## In diffusion along the coincidence interface of Cu(111) with β-Si3N4(0001), matched at 9:1 surface cells, rotated by 0°, Si3N4 strained by -0.3% and -0.3%
PBEsol results
remark: the same calculation in r2SCAN missed its lab check; an idealized interface
relative energy of substitutional In, referenced to the most stable In state there: 0.00 eV
energy of the In–vacancy complex on Cu sites above the most stable In configuration there: 0.30 eV
relative energy of the In interstitial or interstitialcy, referenced to the most stable In state there: 0.64 eV